Calculated properties

crystal; symmetry; case; functional; remark; result
(100)-oriented BeZnS2 surface; Pmn21, #31; 10.8-Å-thick slab; SCAN; -; electron affinity 2.98 eV
(10-10)-oriented Zr2Sn surface; P63/mmc, #194; 8.7-Å-thick slab; r2SCAN+D3(BJ)-ATM; -; density of states within about 0.2 eV of the Fermi level 0.844 states/eV per atom
CdHg2Zn2Se5; Imm2; (010) surface, 8.3 Å film; DFT (LDA); -; ionization energy 5.41 eV
(11-20)-oriented InAl3N4 surface; R3m, #160; 8.0-Å-thick slab; HSEsol+SOC; -; calculated band gap 2.37 eV
Ca3Ni2Sn4; C2/m, #12; Al(Sn) defect (9-fold site), 1 of 16 replaced; hybrid DFT (HSE06); -; substitution energy 0.25 eV
SrCa2Pt9; R-3m; Zr substituting for Sr, 1 in 4; vdW-DF2; doubtful: it includes the strain energy of another functional's geometry; substitution energy 1.34 eV
Sn2S2SeTe; Pm, #6; -; rev-vdW-DF2; -; volume 26.2 Å³ per atom
Sr2NiH5; I4mm; (100) surface, 7.8 Å film; SOGGA; -; density of states within about 0.2 eV of the Fermi level 0.298 states/eV per atom
Zn3SeTe2; Cc; (010) surface, 12.6 Å film; hybrid DFT (HSE06); -; "mean distance to the nearest neighbour 2.506 Å; distance between the film's outermost nuclei 11.04 Å; shortest distance between two atoms 2.406 Å"
MnFe2PdNi2; P4/mmm; -; DFT (r2SCAN); -; "lattice constant a 2.685 Å; lattice constant c 10.34 Å; density 8.696 g/cm³; mean distance to the nearest neighbour 2.537 Å; shortest distance between two atoms 2.509 Å"
Fr4OCl2; -; (100)-cut slab, ≈14-Å-thick layer with the outermost Fr substituted by Cs, indices in the ordered crystal's lattice basis; DFT (PBEsol); -; ionization energy 2.21 eV
Sc4Ru3In; P4/mmm, #123; Ti(Sc) defect, 1 of 16 replaced; DFT (PBEsol); -; substitution energy -0.01 eV